With r²SCAN, we obtain for CrIn$_3$Mg$_2$S$_8$ in R-3m, rhombohedral a largest site-resolved magnetic moment of 2.82 μB, a saturation magnetization of 0.00 T and an E(lowest non-FM order) − E(FM) of -5 meV per magnetic atom.